Simulation summary

DFT (r2SCAN) gives an O vacancy with added 2 H near the interface of amorphous HfO2 on amorphous InGaZn4O7 (0.6 Å into the amorphous InGaZn4O7 from interface 1) (remark: one site in one model; the glass itself may hold the carrier; the passivant doesn't stay bonded at the defect; a nearby site is lower; a lower state of another sort isn't counted; the same calculation in HSE06 missed its lab check) an ε(+4/+2) − E_VBM, a-InGaZn4O7 of 1.24 eV. TASK predicts that O vacancy decorated with 2 H atoms near the amorphous Al2O3/amorphous InGaZn4O7 interface (within non-crystalline Al2O3, 0.2 Å from interface no. 1) (remark: one site in one model; its depth differs with its charge; the same calculation in HSE06 missed its lab check) has an ε(+2/0) − E_VBM, a-InGaZn4O7 of 2.03 eV.